Computed values

We ran r²SCAN+rVV10//rev-vdW-DF2 on the dissociation AlH(Me-amd)* → AlH* + Me-amd* on the Al/Ni-terminated NiAl(110) surface (Me-amd: N,N'-dimethylacetamidinate) (remark: this method puts whole depositions too far uphill) and found that its energy change of the surface reaction, each species adsorbed on its own is 0.82 eV. We ran r2SCAN meta-GGA on a Ga dangling bond with two As and one O back-bond near the Al2O3/Ga-terminated GaAs(001) interface (0.8 Å into the GaAs from interface 1, the upper cation-terminated (001) face of GaAs against Al2O3, total charge 0, reaction: Ga-H + HF → Ga-F + H2) (remark: one path at one site in one model; the products have a lower arrangement; not checked against measurements) and found that its activation energy of the reverse reaction is 1.38 eV.